Calculated properties

YAgSnTe3 (space group P21/m), (100) surface, 8.5 Å film / vdW-DF2 / valence band maximum below the vacuum level 4.51 eV
Co3Ga2 (space group P4/mmm), (110) surface, 4.0 Å film / DFT (r2SCAN) (remark: doubtful) / surface formation energy 1.57 J m⁻²